one S atom on isolated graphene with one C6 ring removed and the dangling bonds of its 6 rim carbons each saturated by one H was studied in rev-vdW-DF2 on r2SCAN+rVV10 geometries (remark: r2SCAN+rVV10 missed the one such barrier measured; partly strain, at r2SCAN+rVV10's lattice constant), where its ETS for permeation (relative to the free atom) equals -0.56 eV and its energy relative to an adatom on the pristine sheet, at the transition state for passing through equals 0.28 eV. one Hf atom on a free-standing 1H-WSe2 sheet with an O impurity on one Se site of the upper surface was studied in RPBE on r2SCAN+rVV10 geometries (remark: the same calculation in r2SCAN+rVV10 missed its lab check; the top is a crossing of two electronic states; the highest hop lies on one face, not in the crossing), where its energy at the penetration transition state, referenced to the free atom equals -0.75 eV and its transition-state energy for passing through the sheet, relative to an adatom on the pristine sheet equals 0.23 eV. a single C atom on a freestanding 1H-WSe2 monolayer with one Se vacancy in the top surface was studied in RPBE-D3(0) on r2SCAN+rVV10 geometries (remark: r2SCAN+rVV10 missed the one such barrier measured; bonds of the sheet break open; partly strain, at r2SCAN+rVV10's lattice constant), where its ETS for permeation (relative to the free atom) equals -2.47 eV. Within HSE06-D3(BJ) on r2SCAN+rVV10 geometries, one Si atom on free-standing graphene with a six-atom hole (one ring) whose 6 rim atoms are replaced by O (remark: r2SCAN+rVV10 missed the one such barrier measured; bonds of the sheet break open; partly strain, at r2SCAN+rVV10's lattice constant) is found to have an ETS for permeation (relative to the free atom) of 0.13 eV and an energy relative to an adatom on the pristine sheet, at the transition state for passing through of 0.66 eV.